Calculated properties

ordered CoGe0.25Si1.75 [P-43m, cubic] by r2SCAN -> modulus of elasticity in shear 74 GPa, Young's modulus of elasticity 196 GPa
NaCaSbO4 [Pnma, orthorhombic] by r2SCAN -> modulus of elasticity in shear 62 GPa, Young's modulus of elasticity 155 GPa
ZrGeSb [P4/nmm, tetragonal] by PBEsol -> modulus of elasticity in shear 81 GPa, Young's modulus of elasticity 195 GPa
Zr5TlB8Bi [P3m1, trigonal] by r2SCAN+rVV10 -> modulus of elasticity in shear 84 GPa, Young's modulus of elasticity 203 GPa
W7Tc5Zn2Si22 [P4/mmm] by r2SCAN -> modulus of elasticity in shear 187 GPa, Young's modulus of elasticity 441 GPa
In2Ge2O7 [P21/c] by r2SCAN+rVV10 -> modulus of elasticity in shear 55 GPa, Young's modulus of elasticity 146 GPa
Cs5As3O10 [P41212, tetragonal] by r2SCAN+rVV10 -> modulus of elasticity in shear 16 GPa, Young's modulus of elasticity 41 GPa
ordered SrSn0.25Si0.75N2 [P1, triclinic] by r2SCAN -> modulus of elasticity in shear 35 GPa, Young's modulus of elasticity 92 GPa
LaVO4 [Pbcn, orthorhombic] by r2SCAN -> modulus of elasticity in shear 42 GPa, Young's modulus of elasticity 112 GPa
YAc2V2N6 [I4/mmm] by r2SCAN -> modulus of elasticity in shear 80 GPa, Young's modulus of elasticity 206 GPa
NaDyS2 [R-3m, rhombohedral] by r2SCAN+rVV10 -> modulus of elasticity in shear 36 GPa, Young's modulus of elasticity 88 GPa
RbAl6Si2F27 [R32, rhombohedral] by r2SCAN -> modulus of elasticity in shear 38 GPa, Young's modulus of elasticity 88 GPa
BiGeSe2I [R3m] by r2SCAN+D4 -> modulus of elasticity in shear 15 GPa, Young's modulus of elasticity 37 GPa
CsK2Cu3P2 [R-3m, rhombohedral] by r2SCAN -> modulus of elasticity in shear 15 GPa, Young's modulus of elasticity 39 GPa
LiMgAlP2 [P21/c] by r2SCAN -> modulus of elasticity in shear 21 GPa, Young's modulus of elasticity 54 GPa
K2Ru3CuP4 [P-4m2, tetragonal] by r2SCAN -> modulus of elasticity in shear 29 GPa, Young's modulus of elasticity 73 GPa